DFT results

When the (10-10) surface of Ir2B3 (P63/mmc) (5.4 Å film) is calculated with DFT (r2SCAN), the mean distance to the nearest neighbour is 2.012 Å, the distance between the film's outermost nuclei is 3.503 Å and the shortest distance between two atoms is 1.851 Å.

We ran DFT (r2SCAN) on the (100) surface of CoAl3 (P42/mnm) (6.2 Å film) and found that its mean distance to the nearest neighbour is 2.350 Å, its distance between the film's outermost nuclei is 4.598 Å and its shortest distance between two atoms is 2.293 Å.

When a (10-10)-oriented surface of Zr3Pt2AuAl3 (P-62m) (5.9-Å-thick slab) is calculated with DFT (r2SCAN), the mean distance to the nearest neighbour is 2.619 Å, the distance between the film's outermost nuclei is 4.576 Å and the shortest distance between two atoms is 2.506 Å.

We ran hybrid DFT (HSE06) on a (100)-oriented surface of Pb3SSeTe (C2/m) (19.5-Å-thick slab) and found that its mean distance to the nearest neighbour is 2.914 Å, its distance between the film's outermost nuclei is 18.43 Å and its shortest distance between two atoms is 2.644 Å.

When a (0001)-oriented surface of Ag8Cu (P-31m) (13.9-Å-thick slab) is calculated with DFT (r2SCAN), the mean distance to the nearest neighbour is 2.822 Å, the distance between the film's outermost nuclei is 11.58 Å and the shortest distance between two atoms is 2.814 Å.

When a (010)-oriented surface of SrCa2In2Ge (Cmcm) (11.7-Å-thick slab) is calculated with DFT (r2SCAN), the mean distance to the nearest neighbour is 3.038 Å, the distance between the film's outermost nuclei is 9.652 Å and the shortest distance between two atoms is 2.839 Å.

We ran DFT (PBEsol) on a (001)-oriented surface of Au4Cu4Sn (I4/m) (4.3-Å-thick slab) and found that its mean distance to the nearest neighbour is 2.525 Å, its distance between the film's outermost nuclei is 2.461 Å and its shortest distance between two atoms is 2.406 Å.

We ran DFT (r2SCAN) on a (100)-oriented surface of LaIrRhSnP (P4/nmm) (6.2-Å-thick slab) and found that its mean distance to the nearest neighbour is 2.580 Å, its distance between the film's outermost nuclei is 4.739 Å and its shortest distance between two atoms is 2.300 Å.

We ran DFT (r2SCAN) on a (10-10)-oriented surface of Ti3W3Al2 (R32) (10.2-Å-thick slab) and found that its mean distance to the nearest neighbour is 2.567 Å, its distance between the film's outermost nuclei is 8.882 Å and its shortest distance between two atoms is 2.476 Å.

When the (101) surface of La2Ni2Ag (P4/mbm) (10.1 Å film) is calculated with DFT (r2SCAN), the mean distance to the nearest neighbour is 2.599 Å, the distance between the film's outermost nuclei is 9.453 Å and the shortest distance between two atoms is 2.369 Å.

We ran DFT (r2SCAN) on a (100)-oriented surface of CaAuCuGe2 (I-4m2) (6.3-Å-thick slab) and found that its mean distance to the nearest neighbour is 2.595 Å, its distance between the film's outermost nuclei is 4.905 Å and its shortest distance between two atoms is 2.428 Å.

We ran DFT (r2SCAN) on the (101) surface of Mg2Sc2Ir4B (I4/mmm) (14.0 Å film) and found that its mean distance to the nearest neighbour is 2.277 Å, its distance between the film's outermost nuclei is 13.16 Å and its shortest distance between two atoms is 2.054 Å.

When a (010)-oriented surface of Sr2ZrSnO6 (P2_1/c) (11.5-Å-thick slab) is calculated with hybrid DFT (HSE06), the mean distance to the nearest neighbour is 2.110 Å, the distance between the film's outermost nuclei is 10.62 Å and the shortest distance between two atoms is 1.914 Å.

We ran DFT (r2SCAN) on a (010)-oriented surface of Pd4CuSn (C2/m) (12.9-Å-thick slab) and found that its mean distance to the nearest neighbour is 2.700 Å, its distance between the film's outermost nuclei is 11.37 Å and its shortest distance between two atoms is 2.674 Å.

We ran DFT (PBEsol) on a (001) film of Au5Ag6Ga (~12 Å thick ({110} of the parent tetragonal lattice), outermost Ag replaced by Cd) and found that its mean distance to the nearest neighbour is 2.816 Å, its height between the outermost atoms is 10.46 Å and its distance from a replaced site to the nearest atom of the rest of the film is 2.886 Å.

When the (11-20) surface of La2PtAl (R3m) (9.1 Å film) is calculated with DFT (r2SCAN), the mean distance to the nearest neighbour is 2.774 Å, the distance between the film's outermost nuclei is 7.069 Å and the shortest distance between two atoms is 2.515 Å.

When the (110) surface of Ga2SiSe (I-42d) (10.0 Å film) is calculated with hybrid DFT (HSE06), the mean distance to the nearest neighbour is 2.422 Å, the distance between the film's outermost nuclei is 8.892 Å and the shortest distance between two atoms is 2.377 Å.

When a (110) film of MgAuIn (thickness of about 9 Å, with substitution of the outermost Au by Ag) is calculated with DFT (PBEsol), the mean distance to the nearest neighbour is 2.731 Å, the height between the outermost atoms is 6.895 Å and the distance from a replaced site to the nearest atom of the rest of the film is 2.732 Å.

When the (100) surface of Ta2RuPt (I4/mmm) (8.1 Å film) is calculated with DFT (r2SCAN), the mean distance to the nearest neighbour is 2.714 Å, the distance between the film's outermost nuclei is 6.126 Å and the shortest distance between two atoms is 2.679 Å.

When the (110) surface of Sn (Pa-3) (4.2 Å film) is calculated with DFT (PBEsol), the mean distance to the nearest neighbour is 3.102 Å, the distance between the film's outermost nuclei is 2.815 Å and the shortest distance between two atoms is 3.102 Å.

When Ti4Ta2MoWAl16 (Pm) is calculated with DFT (r2SCAN) (remark: doubtful: the cells may differ in a second way, such as a distortion that only some of them made, so their differences needn't come from the stated change), the mean distance to the nearest neighbour is 2.678 Å.

When a (100)-oriented surface of Ti5Ge (Cmmm) (7.8-Å-thick slab) is calculated with DFT (r2SCAN), the mean distance to the nearest neighbour is 2.694 Å, the distance between the film's outermost nuclei is 5.855 Å and the shortest distance between two atoms is 2.666 Å.

When the (001) surface of Pd5S2 (C2/c) (13.4 Å film) is calculated with DFT (r2SCAN), the mean distance to the nearest neighbour is 2.312 Å, the distance between the film's outermost nuclei is 13.01 Å and the shortest distance between two atoms is 2.215 Å.

We ran r2SCAN+D3(BJ) on a sheet of VPt3S3Se5 (Cm) (number of layers: 2) and found that its mean distance to the nearest neighbour is 2.419 Å, its height between the outermost atoms is 8.774 Å and its mean spacing of the layers is 5.648 Å.